[r2SCAN+rVV10] Hf on Mo's site beside an adatom of H in free-standing monolayer 2H-MoS2 (remark: the same atoms are lower as another defect; not checked against measurements): formation energy when neutral (from hcp Hf, H2 gas and bcc Mo) = -0.20 eV
[HSE] Cl on Se's site beside Cl on Se's site in the same plane in free-standing monolayer 2H-WSe2 (remark: not checked against measurements): formation energy when neutral (from Cl2 gas and solid Se) = 2.64 eV
[r2SCAN+rVV10] Ru-for-Mo substitution in a freestanding 2H-phase MoTe2 monolayer (remark: a lower bound, as the guest's own compounds aren't counted; not checked against measurements): formation energy when neutral (Mo-rich, with Ru from hcp Ru) = 1.16 eV, formation energy when neutral (Te-rich, with Ru from hcp Ru) = 0.49 eV
[rev-vdW-DF2] a vacancy of Se beside a vacancy of Se across the layer in free-standing monolayer 1T-PtSe2 (remark: depends on the cell's size; not checked against measurements): formation energy when neutral (from solid Se) = 4.06 eV, formation energy when neutral (Pt-rich) = 3.18 eV, formation energy when neutral (Se-rich) = 4.06 eV
[r2SCAN+rVV10] Fe on S's site in free-standing monolayer 2H-WS2 (remark: a lower bound, as the guest's own compounds aren't counted; not checked against measurements): formation energy when neutral (W-rich, with Fe from bcc Fe) = 3.08 eV, formation energy when neutral (S-rich, with Fe from bcc Fe) = 4.36 eV
[r2SCAN+rVV10] C on S's site in free-standing monolayer PdS2 (pentagonal) (remark: not checked against measurements): formation energy when neutral (from graphite and α-S) = 2.60 eV
[rev-vdW-DF2] Ge substituting for Ga in free-standing monolayer GaTe (remark: a lower bound, as the guest's own compounds aren't counted; not checked against measurements): formation energy when neutral (Ga-rich, with Ge from diamond-structure Ge) = 1.25 eV, formation energy when neutral (Te-rich, with Ge from diamond-structure Ge) = 0.68 eV
[HSE] vacancy–substitutional complex V_Se–Hf_Mo in a freestanding 2H-MoSe2 sheet (remark: not checked against measurements): formation energy when neutral (from hcp Hf, bcc Mo and solid Se) = 2.13 eV
[rev-vdW-DF2] substitutional point defect Bi_B in an unsupported h-BN monolayer (remark: depends on the cell's size; a lower bound, as the guest's own compounds aren't counted; not checked against measurements): formation energy when neutral (B-rich, with Bi from solid Bi) = 5.27 eV, formation energy when neutral (N-rich, with Bi from solid Bi) = 2.72 eV
[HSE] Ti adatom on a freestanding GaS monolayer (remark: not checked against measurements): formation energy when neutral (from hcp Ti) = 2.09 eV
[r2SCAN+rVV10] Re substituting for Zr in free-standing monolayer 1T-ZrSe2 (remark: a lower bound, as the guest's own compounds aren't counted; not checked against measurements): formation energy when neutral (Zr-rich, with Re from hcp Re) = 4.78 eV, formation energy when neutral (Se-rich, with Re from hcp Re) = 0.29 eV
[HSE] H on S's site in free-standing monolayer 1T-SnS2 (remark: a lower bound, as the guest's own compounds aren't counted; not checked against measurements): formation energy when neutral (Sn-rich, with H from H2 gas) = 1.49 eV, formation energy when neutral (S-rich, with H from H2 gas) = 2.17 eV
[HSE] Cl adatom on a freestanding InSe monolayer (remark: not checked against measurements): formation energy when neutral (from Cl2 gas) = 0.05 eV